CaRuBN (space group P4/nmm, tetragonal), C_N defect, site fraction 1/8 | MACE-MPA-0 (machine-learned potential) | substitution energy E_sub: 3.07 eV
BaVO3Cl (space group Pnma, orthorhombic), Se_Cl defect, site fraction 1/8 | r2SCAN meta-GGA | substitution energy E_sub: 3.47 eV
D024 TiPt3, Ag_Ti defect (site 1 of 2), site fraction 1/8 | BEEF-vdW (remark: doubtful: it includes the strain energy of another functional's geometry) | substitution energy E_sub: 3.78 eV
Mg5Al9 (space group R-3m, rhombohedral), Pb_Al defect (site 1 of 3), site fraction 1/36 | optB86b-vdW (remark: doubtful: it includes the strain energy of another functional's geometry) | substitution energy E_sub: 0.68 eV
ZnIn2VO6 (space group P1, triclinic), Se_O defect (site 3 of 6), site fraction 1/18 | r²SCAN+D3(BJ)-ATM (remark: doubtful: it includes the strain energy of another functional's geometry) | substitution energy E_sub: 3.54 eV
Pd2Ag7 (space group P-62m), Cd substituting for Ag (13-fold site), 1 in 21 | SOGGA (remark: doubtful: it includes the strain energy of another functional's geometry) | substitution energy E_sub: -0.51 eV
wurtzite BP (space group P63mc, hexagonal), Cl_P defect, site fraction 1/36 | HSE06 hybrid DFT | substitution energy E_sub: 5.61 eV
Sc3In2Te6 (space group C2/m, monoclinic), Bi_In defect, site fraction 1/6 | r2SCAN meta-GGA | substitution energy E_sub: 0.68 eV
kesterite Cu2ZnGeTe4, Sc_Cu defect (site 2 of 2), site fraction 1/8 | r2SCAN meta-GGA | substitution energy E_sub: -1.25 eV
Sr2Au4Ge3Sb (space group C222, orthorhombic), La_Sr defect, site fraction 1/6 | GGA-PBEsol | substitution energy E_sub: -0.50 eV
tiemannite (HgSe), Sn_Hg defect, site fraction 1/16 | r²SCAN+rVV10 | substitution energy E_sub: 0.38 eV
BaLaTe2 (space group R3m), Eu substituting for Ba, 1 in 7 | r2SCAN meta-GGA (remark: doubtful: it includes the strain energy of another functional's geometry) | substitution energy E_sub: 0.42 eV
SiBi4Te7 (space group P-3m1, trigonal), Pb_Bi defect (site 1 of 2), site fraction 1/16 | r2SCAN meta-GGA (remark: doubtful: it includes the strain energy of another functional's geometry) | substitution energy E_sub: -0.03 eV
Mg2LaPd2 (space group I4/mmm, tetragonal), Gd_La defect, site fraction 1/5 | MACE-MPA-0 (machine-learned potential) | substitution energy E_sub: 0.23 eV
Ti3ZnAl2 (space group P4/mmm, tetragonal), Pb_Al defect, site fraction 1/18 | DFT-LDA (remark: doubtful: it includes the strain energy of another functional's geometry) | substitution energy E_sub: 1.20 eV
InGa2Al3Sb6 (space group Pm, monoclinic), Pb_Ga defect (site 1 of 2), site fraction 1/8 | HSE06 hybrid DFT (remark: doubtful: it includes the strain energy of another functional's geometry) | substitution energy E_sub: 1.52 eV
YbRh6P4 (space group P3), S substituting for P (9-fold site), 1 in 12 | GGA-PBEsol | substitution energy E_sub: 1.81 eV
BaRh4O8 (space group R-3m), S substituting for O (site 1 of 2), 1 in 16 | HSE06 hybrid DFT (remark: doubtful: it includes the strain energy of another functional's geometry) | substitution energy E_sub: 0.91 eV
chalcopyrite ZnGeAs2 (space group I-42d), Si substituting for Ge, 1 in 10 | r2SCAN meta-GGA | substitution energy E_sub: -0.20 eV
Cs2VF6 (space group Fm-3m, cubic), Sb_V defect, site fraction 1/4 | GGA-PBEsol | substitution energy E_sub: 3.73 eV
wurtzite-stannite Cu2CdSnS4, Hg_Cd defect, site fraction 1/4 | GGA-PBEsol | substitution energy E_sub: 0.84 eV
Hf2Pt2Se5Te3 (space group Pm), Cl substituting for Se (site 3 of 5), 1 in 10 | PET-OMat-S (machine-learned potential) (remark: doubtful: it includes the strain energy of another functional's geometry) | substitution energy E_sub: -0.90 eV
CdZn2Te3 (space group Cc, monoclinic), Cu_Cd defect, site fraction 1/6 | HSE06 hybrid DFT (remark: doubtful: it includes the strain energy of another functional's geometry) | substitution energy E_sub: 1.53 eV
Pt5S4Se3Te3 (space group P1, triclinic), Cl_S defect (site 4 of 4), site fraction 1/8 | r²SCAN+D3(BJ) | substitution energy E_sub: 0.05 eV